## tetragonal Sc2PtCu2AuAl2 (space group P-4m2)
r²SCAN results
Sc 3d projected DOS at the Fermi level (states/eV per Sc atom): 0.82
Pt 5d projected DOS at the Fermi level (states/eV per Pt atom): 0.28
Cu 3d projected DOS at the Fermi level (states/eV per Cu atom): 0.15
Au 5d projected DOS at the Fermi level (states/eV per Au atom): 0.11
Al 3p projected DOS at the Fermi level (states/eV per Al atom): 0.44

## AuInP2 (space group C2/m)
r²SCAN results
Au 5d projected DOS at the Fermi level (states/eV per Au atom): 0.056
In 5s projected DOS at the Fermi level (states/eV per In atom): 0.12
In 5p projected DOS at the Fermi level (states/eV per In atom): 0.25
P 3p projected DOS at the Fermi level (states/eV per P atom): 0.13

## orthorhombic Hf3Ti (space group Pmm2)
r²SCAN results
Hf 5d projected DOS at the Fermi level (states/eV per Hf atom): 0.52
Ti 3d projected DOS at the Fermi level (states/eV per Ti atom): 0.88

## B2 ScZn (space group Pm-3m)
r²SCAN results
Sc 3d projected DOS at the Fermi level (states/eV per Sc atom): 1.18
Zn 3d projected DOS at the Fermi level (states/eV per Zn atom): 0.020

## orthorhombic Mg6Rh5Ag (space group Cmmm)
r²SCAN results
Rh 4d projected DOS at the Fermi level (states/eV per Rh atom): 0.55
Ag 4d projected DOS at the Fermi level (states/eV per Ag atom): 0.042

## Heusler Ni2TiSn
r²SCAN results
Ni 3d projected DOS at the Fermi level (states/eV per Ni atom): 0.53
Ti 3d projected DOS at the Fermi level (states/eV per Ti atom): 0.91
Sn 5s projected DOS at the Fermi level (states/eV per Sn atom): 0.014
Sn 5p projected DOS at the Fermi level (states/eV per Sn atom): 0.20

## tetragonal La2CoNiC (space group P4/mmm)
r²SCAN results
La 5d projected DOS at the Fermi level (states/eV per La atom): 0.46
La 4f projected DOS at the Fermi level (states/eV per La atom): 0.043
Co 3d projected DOS at the Fermi level (states/eV per Co atom): 0.51
Ni 3d projected DOS at the Fermi level (states/eV per Ni atom): 0.41
C 2p projected DOS at the Fermi level (states/eV per C atom): 0.076

## Au8GaAl2 (space group C2/m)
r²SCAN results
Au 5d projected DOS at the Fermi level (states/eV per Au atom): 0.063
Ga 4s projected DOS at the Fermi level (states/eV per Ga atom): 0.069
Ga 4p projected DOS at the Fermi level (states/eV per Ga atom): 0.30
Al 3p projected DOS at the Fermi level (states/eV per Al atom): 0.29

## NbCrMnGa (space group F-43m)
r²SCAN results
Nb 4d projected DOS at the Fermi level (states/eV per Nb atom): 0.012
Cr 3d projected DOS at the Fermi level (states/eV per Cr atom): 0.012
Mn 3d projected DOS at the Fermi level (states/eV per Mn atom): 0.069
Ga 4s projected DOS at the Fermi level (states/eV per Ga atom): 0.001
Ga 4p projected DOS at the Fermi level (states/eV per Ga atom): 0.002

## β-magnesium silver antimonide (space group P4/nmm)
r²SCAN results
Ag 4d projected DOS at the Fermi level (states/eV per Ag atom): 0.025
Sb 5s projected DOS at the Fermi level (states/eV per Sb atom): 0.011
Sb 5p projected DOS at the Fermi level (states/eV per Sb atom): 0.15

## orthorhombic CsTlAgCl4 (space group Cmcm)
r2SCAN+rVV10 results
Tl 6s projected DOS at the Fermi level (states/eV per Tl atom): 0.042
Tl 6p projected DOS at the Fermi level (states/eV per Tl atom): 0.028
Ag 4d projected DOS at the Fermi level (states/eV per Ag atom): 0.84
Cl 3p projected DOS at the Fermi level (states/eV per Cl atom): 0.42

## orthorhombic Co2RhSn3 (space group Cmmm)
r²SCAN results
Co 3d projected DOS at the Fermi level (states/eV per Co atom): 0.48
Rh 4d projected DOS at the Fermi level (states/eV per Rh atom): 0.26
Sn 5s projected DOS at the Fermi level (states/eV per Sn atom): 0.024
Sn 5p projected DOS at the Fermi level (states/eV per Sn atom): 0.19